Simulation summary

We ran r²SCAN on Ti4Nb4Ir [I4/mmm] and found that its unscreened plasma energy of free electrons is 3.86 eV, its least unscreened plasma energy over polarisations is 2.97 eV, its lowest plasmon is 10.68 eV, its plasmonic quality −ε1/ε2 at 633 nm is 0.23, its sunlight absorbed by an opaque piece is 35 % and its daylight through a 10 nm film is 18 %. When antiperovskite Mn₃ZnN is calculated with r²SCAN, the unscreened plasma energy of free electrons is 1.98 eV, the lowest plasmon is 14.40 eV, the sunlight absorbed by an opaque piece is 50 %, the daylight through a 10 nm film is 27 % and the mean interband ε2 from 800 to 2500 nm is 28.